Computed values

According to HSE06 hybrid DFT, the Mg–N complex (Mg_B–N_B) in h-BN (at the measured lattice, charge 0, spin 1/2, about C1 symmetry, nucleus: B with 3 N at 1.44 to 1.47 Å, 2.46 Å from the atom with the most spin) (remark: in a test radical the isotropic part was over 25% off the all-electron value) has an isotropic ¹¹B hyperfine coupling constant of -1.44 MHz and an axial part b of the boron-11 hyperfine tensor (where A∥ = a + 2b) of 2.24 MHz.